First-principles data

HSE06 on r2SCAN geometries gives an In atom (bonded to 6 O at 2.07 to 2.30 Å) in amorphous InGaZnO4 (cooled at 270 K/ps) (defect-free, quenched sample 2) (remark: such values missed their lab check, which had only other elements; a learned potential made the glass) a quadrupole coupling C_Q of ¹¹⁵In of -140 MHz.

HSE06 on r2SCAN geometries gives an In atom (with a share of the trapped electrons; neighbours O at 2.14, 2.17, 2.19 and 2.22 Å; nearest metal In at 2.71 Å; 3.7 Å from the defect) at an O vacancy holding one H (charge -1; as H on metal; the missing O was bonded to 2 In and 2 Ga; nearest metals Ga at 2.0 Å, In at 2.2 Å, In at 2.4 Å, Ga at 2.5 Å and Ga at 3.3 Å) in amorphous In-Ga mixed oxide with a molar In-to-Ga ratio of 3:1 (remark: such values missed their lab check, which had only other elements; a learned potential made the glass; it may ionize in a larger cell; metals trap two of the electrons, and in HSE06 such forms are almost never as stable as charge +1; includes a lasting rearrangement of the glass; the sign means little, as η is near 1) a quadrupole coupling C_Q of ¹¹⁵In of -241 MHz and a field-gradient asymmetry η of 0.98.

DFT (r2SCAN) predicts that an In atom (bonded to 6 O; 3.98 Å from the defect) at an O vacancy (charge +2; the missing O was bonded to 3 In; nearest metals In at 2.5 Å, In at 2.9 Å, In at 3.2 Å, In at 3.6 Å and In at 3.8 Å) in amorphous In2O3 (remark: such values missed their lab check, which had only other elements; a learned potential made the glass; includes a lasting rearrangement of the glass) has a quadrupole coupling C_Q of ¹¹⁵In of -315 MHz and a field-gradient asymmetry η of 0.45.

LAK on r2SCAN geometries gives an In atom (bonded to 6 O at 2.16 to 2.35 Å) in amorphous InGaZnO_x (In/Ga/Zn molar ratio 3/1/1) (pristine, quenched model 2) (remark: such values missed their lab check, which had only other elements; a learned potential made the glass; the sign means little, as η is near 1) a quadrupole coupling C_Q of ¹¹⁵In of -173 MHz.

LAK on r2SCAN geometries gives an In atom (bonded to 6 O at 2.04 to 2.29 Å) in amorphous InGaZnO_x (In/Ga/Zn molar ratio 4/2/3) (pristine, quenched model 4) (remark: such values missed their lab check, which had only other elements; a learned potential made the glass) a quadrupole coupling C_Q of ¹¹⁵In of -277 MHz.

r2SCAN with semicore states gives an In atom (bonded to 6 O at 2.10 to 2.32 Å) (the lower in coupling of 2 such) in amorphous InGaZnO_x (In/Ga/Zn molar ratio 10/1/1) (pristine, quenched model 2) (remark: such values missed their lab check, which had only other elements; a learned potential made the glass) a quadrupole coupling C_Q of ¹¹⁵In of -173 MHz.